{"formula": "ordered Ta0.5Nb0.5N", "sg": "Pmm2", "case": "Pmm2 chemical order, 17% hetero-pairs", "xc": "DFT-PBE", "average DOS within approximately ±0.4 eV of the Fermi level [states/eV per atom]": 0.087}
{"formula": "ordered Hf0.5Zr0.5NbO4", "sg": "P2/m", "xc": "PW91", "remark": "doubtful", "average DOS within approximately ±0.4 eV of the Fermi level [states/eV per atom]": 0.636}
{"formula": "Ni2Co5Fe7", "sg": "Cmmm", "case": "[100], [001] shear strain component = +2.25%", "xc": "DFT-PBE", "average DOS within approximately ±0.4 eV of the Fermi level [states/eV per atom]": 0.942, "spin polarization P close to the Fermi level [%]": -67.31, "largest single-site spin moment (m_max) [Bohr magnetons]": 2.804, "energy relative to the unstrained structure [meV/atom]": 2.143, "shearing stress [GPa]": 2.673}
{"formula": "Mn5Si3", "sg": "P63/mcm", "xc": "rev-vdW-DF2", "average DOS within approximately ±0.4 eV of the Fermi level [states/eV per atom]": 1.127}
{"formula": "AlBSb2", "sg": "C2/m", "xc": "vdW-DF-C09", "average DOS within approximately ±0.4 eV of the Fermi level [states/eV per atom]": 0.175}
{"formula": "ordered VW0.5Mo0.5Te4", "sg": "Pmm2", "xc": "TPSS", "remark": "doubtful", "average DOS within approximately ±0.4 eV of the Fermi level [states/eV per atom]": 0.532}
{"formula": "ReMo2WS8", "sg": "Cm", "case": "-4.5% uniaxial deformation along [010]", "xc": "r2SCAN+D3(BJ)", "average DOS within approximately ±0.4 eV of the Fermi level [states/eV per atom]": 0.194, "energy relative to the unstrained structure [meV/atom]": 23.41, "uniaxial stress (tension positive) [GPa]": -10.03}
{"formula": "Ni3Pt4CoSi8", "sg": "Pm", "xc": "TPSS", "average DOS within approximately ±0.4 eV of the Fermi level [states/eV per atom]": 0.270}